Computed values

According to rev-vdW-DF2, the reaction Ru(dmpd)* → Ru(CH3C(CH2)CHC(CH2)CH2)* + H* on Ru(10-15) (dmpd: 2,4-dimethylpentadienyl) (remark: this method missed its lab check) has an intrinsic activation energy of the surface step, from the adsorbed reactant of 0.59 eV.